According to B2GP-PLYP-D3(BJ)//ωB97X-D3(BJ), the dissociative (e,2e) ionization of gas-phase AsH(CF3) to CF3⁺ and neutral AsH (remark: not checked against measurements) has a reaction threshold energy from thermochemistry at 0 K of 11.51 eV.
According to HSE06 on r2SCAN+rVV10 geometries, wurtzite AlN containing 8.33 at.% boron relative to total cations ((0001) thin film, in-plane biaxial strain -3%, one Al44B4N48 quasirandom supercell, homogeneous ferroelectric switching along the path through the planar h-BN-like configuration) (remark: not checked against measurements) has a ferroelectric switching energy barrier of 582.2 meV per formula unit.
At the r2SCAN+rVV10 level, a full inhibitor layer of methanesulfonic acid (bound by MeSO3H + OH* → CH3SO3* + H2O) on non-crystalline SiO2 with 4.1 surface OH groups per square nanometer (3.4 molecules per nm² in a 1.45 nm² surface cell) (remark: one patch of a glass that a learned potential made; the slab has a lower form) shows a maximum gap diameter in the layer after loss of its most weakly bound molecule of 4.1 Å, a van der Waals surface coverage of 0.73, a maximum pinhole diameter of 3.4 Å and a ⟨z_top⟩ of the adsorbed molecules relative to the surface of 2.5 Å.
At the ωB97M-V//ωB97X-D3(BJ) level, gaseous CF2CH2OH (remark: not checked against measurements) shows an adiabatic ionization energy (AIE) of 7.74 eV.
According to r2SCAN-D4//ωB97X-D3(BJ), the gas-phase dissociative electron attachment e⁻ + ZnCl2(NH3) → ZnCl(NH3)⁻ (as loosely held pieces) + Cl (remark: not checked against measurements) has a reaction threshold energy from thermochemistry at 0 K of 2.94 eV.
According to RPBE//rev-vdW-DF2, AlH2I_ads on molybdenum (110) (remark: the same calculation in rev-vdW-DF2 missed its lab check on binding energies; a bond is so stretched that an adsorbate may be little more than its pieces) has a Gibbs free energy change on adsorption (harmonic) at 200 °C and 10 Pa of -1.54 eV, a Gibbs free energy change on adsorption (harmonic) at 300 °C and 10 Pa of -1.29 eV and a Gibbs free energy change on adsorption (harmonic) at 400 °C and 10 Pa of -1.04 eV.
According to scalar-relativistic r2SCAN, a pair of neutral La and Hf atoms in vacuum (lowest state found, positive when the dipole vector (− to +) points toward Hf) has an electric dipole moment μ(r = 1.5 Å) of -1.62 D, an electric dipole moment μ(r = 1.6 Å) of -1.34 D, an electric dipole moment μ(r = 1.8 Å) of -1.18 D, an electric dipole moment μ(r = 2 Å) of -2.40 D, an electric dipole moment μ(r = 2.2 Å) of -4.73 D and an electric dipole moment μ(r = 2.4 Å) of -4.56 D.
At the rev-vdW-DF2 level, CHC adsorbed on Ni(111) (remark: this method missed its lab check) shows an energy of formation from CH4(g) and H2(g) of 2.53 eV.
According to transition-state theory on HSE06-D3(BJ)//r2SCAN+rVV10, MoCl5 adsorbed on amorphous Si3N4 with 4.3 NH2 and 4.3 NH per nm² (1.16 nm² cell, gas at 10 Pa) (remark: not checked against measurements; includes a surface proton's move; one patch of a glass that a learned potential made; the slab has a lower form) has a lg θ_eq for molecular adsorption at 250 °C, with no reactions considered of 0.0.
According to r2SCAN, an O atom (bonded to 2 In and 1 Ga; 2.83 Å from the defect) at an O vacancy holding one H (charge +1; as H on metal; the missing O was bonded to 2 Ga and 1 Zn; nearest metals Ga at 1.7 Å, Ga at 1.9 Å, Zn at 2.3 Å, Ga at 3.6 Å and In at 3.8 Å) in amorphous InGaZnO4 of low density (4.75 g/cm³) (remark: such values missed their lab check; a learned potential made the glass) has a C_Q (e²qQ/h) of ¹⁷O of 5.22 MHz and an asymmetry η_Q of the quadrupole coupling tensor of 0.65.
According to r2SCAN, 1/3[-12-10](10-10) slip in Si (space group P63/mmc) (narrowly spaced planes, interplanar spacing 1.11 Å) (remark: not checked against measurements) has an unstable stacking energy, atoms relaxed laterally as well as along the fault normal of 2043 mJ/m² and a normalised shear displacement at the peak of the γ-line, relaxed laterally and along the normal of 0.5.
At the HSE06 level, lutetium-doped HfO2 in the polar Pca2_1 phase, Lu on 12.5% of cation sites with compensating V_O on 3.12% of O sites (zero external stress, one Hf28Lu4O62 SQS supercell, one domain, index 1 for the long axis and 3 for the polar axis, pointing along P relative to fluorite) (remark: not checked against measurements) shows a second-order elastic constant C44 of 80 GPa, a second-order elastic constant C55 of 60 GPa and a second-order elastic constant C66 of 104 GPa.
According to r2SCAN ΔSCF on r2SCAN+rVV10 geometries, a C atom (bonded to 2 H and 2 C) of gaseous (3-dimethylaminopropyl)dimethylindium (InMe2(dmp)) (isolated molecular species) (remark: its lab check passed, but lacked some of these elements) has a C 1s binding energy (referenced to the vacuum level, calibrated to one measured line) of 290.36 eV, a C 1s binding energy shift relative to C bonded to 4 H in gas-phase CH4 of -0.48 eV, an initial-state contribution to the C 1s core-level shift relative to C bonded to 4 H in gas-phase CH4 of 0.58 eV and a C 1s BE shift due to final-state effects, referenced to C with 4 bonded H neighbors in CH4 vapor of -1.06 eV.
At the ωB97M-V//ωB97X-D3(BJ) level, gaseous ZrH(NHMe)3 (name: hydridotris(methylamido)zirconium) (remark: not checked against measurements) shows a VIE of 8.64 eV and an adiabatic ionization energy (AIE) of 7.77 eV.
According to r2SCAN + Boltzmann transport, Rh/Si-terminated B20 RhSi(100) with a flat, clean surface (terminated with the top layer 0.89 Å above the next (Rh/Si) layer, (1×1) surface cell) (remark: this method missed its lab check on pure metals; leaves out conduction by topological surface states) has a diffuse scattering fraction 1 - p (0 for specular scattering) of 0.187, a direction-averaged (ρ − ρ_bulk)·d per surface of a thick film of 24.63 μΩ cm nm, a per-surface coefficient of the 1/thickness term in thick-film resistivity along the less resistive of two perpendicular surface axes of 23.49 μΩ cm nm, a resistivity increase times film thickness per surface in the thick-film limit, for current along the more resistive of two perpendicular surface axes of 25.78 μΩ cm nm, a pre-relaxation diffuseness 1 - p of electron scattering (0 if perfectly specular) of 0.188 and an excess resistivity × film thickness per surface, thick-film limit, assuming completely diffuse surface scattering of 131.45 μΩ cm nm.
At the ωB97M-V/SMD//B3LYP-D4 level, the aqueous cleavage of the Si-O bond of Si(OH)3-OSi(OH)3 (a cluster model of SiO2) by HF with HCl (3 further explicit waters, etchant at 1 mol/L, its parts already together, associative path) (remark: this method missed its lab check) shows an electronic energy ΔE of the product complex referenced to the free reactants of -81.5 kJ mol⁻¹.
At the PBEsol + Boltzmann transport with a constant relaxation time level, Hf3Te2 (space group I4/mmm) (geometry optimized at the r²SCAN level) (remark: the same calculation in r2SCAN missed its lab check on Hall coefficients for a constant mean free path; without dispersion, so weakly bound layers or chains may lie too far apart; so anisotropic that a polycrystal's value can lie far from the mean) shows an ordinary Hall effect (OHE) coefficient in a weak a-axis magnetic field at 295 K (negative for electrons) of 6.79 ×10⁻¹⁰ m³/C, a normal Hall coefficient at 295 K in a weak magnetic field parallel to c (negative for n-type conduction) of -3.70 ×10⁻¹⁰ m³/C and a direction-averaged initial slope dρ_H/dB of the ordinary Hall resistivity at 295 K (negative if electron-like) of 3.29 ×10⁻¹⁰ m³/C.
According to transition-state theory on HSE06-D3(BJ)//r2SCAN+rVV10, the reaction CH3* + H* → CH4(g) (recombinative desorption) at two bonded surface atoms (Ga-CH3 and As-H) on otherwise clean GaAs(111)A-2×2 (1.66 nm² slab cell) (remark: r2SCAN+rVV10 missed its lab check on barriers; a higher saddle may lie on the way) has a common logarithm of the reaction rate constant over the barrier (s⁻¹) at T = 400 °C of 1.8, a common logarithm of the reaction rate constant over the barrier (s⁻¹) at T = 550 °C of 3.9 and a common logarithm of the reaction rate constant over the barrier (s⁻¹) at T = 700 °C of 5.3.
At the ωB97M-V//ωB97X-D3(BJ) level, the gas-phase ion-pair formation e⁻ + EtPO3H2 → PO(OH)2⁻ + C2H5⁺ + e⁻ (parent molecule: ethylphosphonic acid) (remark: not checked against measurements) shows a reaction threshold energy from thermochemistry at 0 K of 9.43 eV.
According to B2GP-PLYP-D3(BJ)//ωB97X-D3(BJ), the gas-phase dissociative electron attachment e⁻ + pyrazine → C4H3N2 (SMILES [c]1cnccn1) + H⁻ (remark: not checked against measurements) has a reaction threshold energy from thermochemistry at 0 K of 4.04 eV.
According to PBEsol (partly with r2SCAN force constants) + T-matrix and Boltzmann transport, a fluorine-for-carbon substitution (FC) in 4H-SiC (space group P63mc) (4H polytype, hexagonal (h) C site, neutral, 1 unpaired electron, F relaxed off the site, 1e20 defects/cm³) (remark: the same calculation in r2SCAN missed its lab check; leaves out scattering by the defect's spin or reorientation; from a small supercell, whose images affect the defect strongly; rough, as an atom is too loosely held to be harmonic) has an avg. phonon-defect scattering rate (ΔIFC only, f = 2 THz) of 2.2 ns⁻¹, an avg. phonon-defect scattering rate (ΔIFC only, f = 3 THz) of 25 ns⁻¹, an avg. phonon-defect scattering rate (ΔIFC only, f = 4 THz) of 340 ns⁻¹, an avg. phonon-defect scattering rate (ΔIFC only, f = 6 THz) of 200 ns⁻¹, an avg. phonon-defect scattering rate (ΔIFC only, f = 8 THz) of 120 ns⁻¹ and an avg. phonon-defect scattering rate (ΔIFC only, f = 12 THz) of 110 ns⁻¹.
According to r2SCAN+rVV10, ML GeS (structure type: SnS) (at +1% biaxial strain, uniform polarization reversal at fixed lattice, s is the path length over all atoms) (remark: not checked against measurements) has a polar cation displacement in the armchair direction at s = 0.23 Å of 0.60 Å, a polar cation displacement in the armchair direction at s = 0.47 Å of 0.44 Å, a polar cation displacement in the armchair direction at s = 0.72 Å of 0.27 Å, a polar cation displacement in the armchair direction at s = 1.21 Å of 0.02 Å and a polar cation displacement in the armchair direction at s = 1.57 Å of 0.00 Å.
According to HISS, a Si dangling bond (backed by one Ge, one O and one Si) with added NH2 near the interface of HfO2/SiO2 on Si0.75Ge0.25(001) strained to Si (0.6 Å into the Si0.75Ge0.25 from interface 1, the upper (001) face of Si0.75Ge0.25 against SiO2) (remark: one site in one model; the site was built around H, so may be tight; a lower structure may be missing; not checked against measurements) has an E_B vs. free NH2 radical, positive if bound, constant charge 0 of 3.97 eV, a binding energy (positive if bound) relative to a free NH2 radical (Fermi level at the VBM of Si0.75Ge0.25) of 3.63 eV, a binding energy (positive if bound) relative to a free NH2 radical (Fermi level at mid-gap of Si0.75Ge0.25) of 3.97 eV and a binding energy (positive if bound) relative to a free NH2 radical (Fermi level at the CBM of Si0.75Ge0.25) of 3.97 eV.
At the r2SCAN+rVV10 level, parallel bilayer MoSe2 on the sliding pathway with initial state AbA BcB and final state AbA CaC (bottom-up stacking notation, uppercase anions) shows a lattice parameter fixed to that of the isolated monolayer of 3.302 Å, a change in the electrostatic potential offset (upper vacuum plateau minus lower) of 96.3 mV and a reversible 2D polarisation P_⊥ (half the absolute change in perpendicular dipole moment per unit area) of 0.427 pC/m.
According to HSE06 on r2SCAN+rVV10 geometries, Ti-doped t-ZrO2 (P42/nmc, 9.38% Ti on cation sites) (σ = 0, single SQS configuration, Zr29Ti3O64) (remark: the same calculation in r2SCAN+rVV10 missed its lab check) has an energy referenced to the polar Pca21 structure of 11.1 meV per formula unit.
According to HSE06 (relaxed in HSE06), an interstitial O2 molecule in amorphous In-Ga-Zn oxide (In:Ga:Zn = 4:2:3) (at a site beside a void where it rests at charge 0 as a triplet O2 molecule, with O bonded to no metal, and O bonded to In at 2.58 Å) (remark: a learned potential made the glass; not checked against measurements, and a related check on crystals missed; one site in one model) has an E_CBM - E(0/−2) of 0.79 eV, an E_CBM - E(0/−1) of 0.91 eV and an E_CBM - E(−1/−2) of 0.68 eV.
According to r2SCAN+rVV10 with HSE06 band edges + a hydrogenic model with r2SCAN's band mass, a nitrogen interstitial (N_i) in alpha-GeTe (remark: a lower state may be missing; spin-orbit coupling matters here, and is left out; this method missed its lab check) has an E(0/−1) - E_VBM of 0.00 eV and an E_CBM - E(0/−1) of 0.72 eV.
At the r2SCAN-D4/SMD//B3LYP-D4 level, the aqueous cleavage of the Si-F bond of Si(OSiH3)3-F (a cluster model of fluorinated SiO2) by water (helped by NH4⁺) (3 added explicit waters, c(etchant) = 1 mol/L, associative path instead of the lowest path located) (remark: this method missed its lab check) shows a ΔG‡(25 °C, largest rise from reactants or any earlier minimum) of 76.4 kJ mol⁻¹.
According to ωB97M-V//PBE0-D3(BJ), the gas-phase reaction In(iPr)3 → In(iPr)2 + iPr (remark: not checked against measurements) has a bond dissociation enthalpy at 298 K of 219.3 kJ mol⁻¹, a Gibbs free energy change of the reaction at 298 K and 1 bar of 165 kJ mol⁻¹, a Gibbs free energy change of the reaction at 500 K and 1 bar of 126 kJ mol⁻¹ and a Gibbs free energy change of the reaction at 700 K and 1 bar of 88 kJ mol⁻¹.
At the ωB97M-V//ωB97X-D3(BJ) level, the gas-phase ion-pair dissociation e⁻ + TiF2(OH)2 → TiF(OH)2⁺ + F⁻ + e⁻ (remark: not checked against measurements) shows a reaction threshold energy from thermochemistry at 0 K of 10.33 eV.
At the r2SCAN+rVV10 level, the etch step (*Ge)2(*GeCl)GeCl + H(g) → (*Ge)2GeHCl + *GeCl• (H• breaking the Ge-Ge dimer bond) on Ge(100)-(2×1) passivated with one Cl per dimer atom (two per dimer) (lateral cell area of 1.28 nm²) shows a length of the newly formed Ge-H bond in the product of 1.53 Å.
According to ωB97M-V//ωB97X-D3(BJ), the gas-phase dissociative electron attachment e⁻ + InCl2(NEtMe) → InCl2⁻ + NEtMe (remark: not checked against measurements) has a reaction threshold energy from thermochemistry at 0 K of -0.93 eV.